Computed values

Within r²SCAN+rVV10, Mg₇Zr₂S₁₁ (magnesium zirconium sulfide) [C2/m, #12] is found to have a formation energy per atom of -1.69 eV atom⁻¹.
KNaSeS [P63mc] was studied in HSE06 under pressure (with r²SCAN+rVV10's cells and pressures), where its HSE06 band gap volume deformation potential equals -0.07 eV and its volume deformation potential aV of the smallest direct HSE06 gap equals -0.07 eV.